| crystal | system | theory | remark | molecular adsorption energy (negative if bound) [eV] |
|---|---|---|---|---|
| bare tungsten(110) | MoCl5 adsorbed on a full inhibitor layer of dichlorodimethylsilane (bound by SiMe2Cl2 → SiC2H6* + 2 Cl*; 2.0 per nm²), less one molecule per cell,, 1.48 nm² supercell | optB88-vdW//r²SCAN+rVV10 | not checked against measurements; the inhibitors move aside, over an unknown barrier | -6.06 |
| methylated a-SiO2 (SiOCH model) with 2.8 Si-CH3 and 1.4 OH per nm² | Co(CO)3(NO) adsorbed, 1.45 nm² supercell | r²SCAN+rVV10 | not checked against measurements; one patch of a glass that a learned potential made; the slab may have a lower form | -0.51 |
| a-HfO2 with an OH site density of 6.7 sites/nm² | tricarbonyl(trimethylenemethane)ruthenium adsorbed on a full inhibitor layer of bis(dimethylamino)dimethylsilane (bound by SiMe2(NMe2)2 + H* → SiC4H12N* + C2H7N; 1.7 per nm²), less one molecule per cell,, 1.19 nm² supercell | HSE06-D3(BJ)//r²SCAN+rVV10 | not checked against measurements; one patch of a glass that a learned potential made | -1.06 |
| a-Al2O3 with an OH site density of 7.2 sites/nm² | tricarbonyl(1,3-cyclohexadiene)ruthenium adsorbed, 1.11 nm² supercell | rev-vdW-DF2//r²SCAN+rVV10 | not checked against measurements; one patch of a glass that a learned potential made; the slab has a lower form | -0.79 |
| bare copper(111) | CF3C2H4SH adsorbed, 0.88 nm² supercell | rev-vdW-DF2//r²SCAN+rVV10 | this method missed its lab check on desorption | -0.74 |
| bare C54-TiSi2(001) | Hf(NO3)4 adsorbed, 1.57 nm² cell | optB88-vdW//r²SCAN+rVV10 | not checked against measurements; a lower, reacted state exists; a structure isn't fully relaxed; includes a rearrangement of the surface; its electronic state is in doubt; the slab has a lower form | -3.95 |
| bare cobalt(0001) | MoO2Br2 adsorbed, 0.84 nm² supercell | r²SCAN+rVV10 | the adsorbed molecule has a nearly broken bond | -3.11 |
| bare platinum(111) | bis(cyclopentadienyl)ruthenium adsorbed, 1.07 nm² supercell | rev-vdW-DF2//r²SCAN+rVV10 | this method missed its lab check on desorption; crowded by its periodic images; its electronic state is in doubt; the adsorbed molecule has a nearly broken bond | -1.82 |
| a-Si3N4 with 4.3 NH2/nm² and 4.3 NH/nm² | H2O adsorbed on a full inhibitor layer of methanesulfonic acid (bound by MeSO3H + NH2* → CH3SO3* + NH3; 3.4 per nm²), 1.16 nm² supercell | HSE06-D3(BJ)//r²SCAN+rVV10 | r2SCAN+rVV10 missed its lab check on layers' densities and losses; one patch of a glass that a learned potential made; the slab has a lower form | -0.57 |
| Si(100) (2×1) reconstructed surface with every dimer atom capped by one H | SiH3Cl adsorbed, 1.18 nm² supercell | rev-vdW-DF2//r²SCAN+rVV10 | not checked against measurements | -0.26 |
| amorphous TiO2 with 4.1 OH per nm² | MoO2Cl2 adsorbed on a full inhibitor layer of trimethoxy(propyl)silane (bound by Si(nPr)(OMe)3 + H* → SiC5H13O2* + CH4O; 2.0 per nm²), 1.46 nm² cell | rev-vdW-DF2//r²SCAN+rVV10 | not checked against measurements; one patch of a glass that a learned potential made | -1.16 |
| bare molybdenum(110) | Mo(C6H6)2 adsorbed on a full inhibitor layer of acetic acid (bound by AcOH → C2H3O* + O* + ½ H2; 3.9 per nm²), less one molecule per cell,, 1.54 nm² supercell | rev-vdW-DF2//r²SCAN+rVV10 | not checked against measurements; a structure isn't fully relaxed | -0.99 |
| bare TiN(100) | RuO4 adsorbed on a full inhibitor layer of ethanol (bound by EtOH → C2H5O* + ½ H2; 6.7 per nm²), 1.78 nm² cell | optB88-vdW//r²SCAN+rVV10 | not checked against measurements; its electronic state is in doubt; the adsorbed precursor is ionized, so this holds only at about one per cell | -1.10 |
| bare ruthenium(0001) | tetrakis(tert-butoxo)hafnium adsorbed on a full inhibitor layer of butanal (bound by butanal → C4H7O* + ½ H2; 3.8 per nm²), less one molecule per cell,, 1.57 nm² supercell | rev-vdW-DF2//r²SCAN+rVV10 | not checked against measurements; the inhibitors move aside, over an unknown barrier | -1.00 |
| wurtzite CoO(0001) with 5.7 bridging OH per nm² (a model of cobalt's native oxide) | tricarbonyl(2,3-dimethylbutadiene)ruthenium adsorbed, 1.40 nm² cell | optB88-vdW//r²SCAN+rVV10 | not checked against measurements; this method nearly closes the oxide's gap | -0.76 |
| model native oxide of Mo: a-MoO3, 4.1 OH nm⁻² | MoCl5 adsorbed on a full inhibitor layer of aniline (bound by aniline + OH* → C6H6N* + H2O; 2.7 per nm²), less one molecule per cell,, 1.46 nm² supercell | r²SCAN+rVV10 | not checked against measurements; one patch of a glass that a learned potential made | -1.87 |
| OH-terminated a-WO3 (4.1 OH/nm²) as a model for tungsten native oxide | tetrakis(dimethylamido)hafnium adsorbed, 1.46 nm² supercell | r²SCAN+rVV10 | not checked against measurements; one patch of a glass that a learned potential made | -1.95 |
| amorphous Si2N2O with 1.7 NH2, 3.4 OH and 3.4 NH per nm² | B2H6 adsorbed, 1.18 nm² cell | HSE06-D3(BJ)//r²SCAN+rVV10 | not checked against measurements; one patch of a glass that a learned potential made; the slab has a lower form | -0.41 |
| native copper oxide modeled as Cu2O(100) with 5.6 bridging OH nm⁻² | MoCl5 adsorbed on a full inhibitor layer of bis(dimethylamino)dimethylsilane (bound by SiMe2(NMe2)2 + H* → SiC4H12N* + C2H7N; 1.4 per nm²), 1.43 nm² supercell | r²SCAN+rVV10 | not checked against measurements | -2.51 |
| a-Ta2O5 with an OH site density of 4.7 sites/nm² | bis(cyclopentadienyl)ruthenium adsorbed, 1.27 nm² supercell | rev-vdW-DF2//r²SCAN+rVV10 | not checked against measurements; one patch of a glass that a learned potential made; the slab has a lower form | -0.96 |
| 4H-SiC(0001) slab with every top-layer silicon atom terminated by one OH group | MoCl5 adsorbed, 0.98 nm² supercell | rev-vdW-DF2//r²SCAN+rVV10 | not checked against measurements; on the hexagonally stacked one of this polytype's two terraces | -0.39 |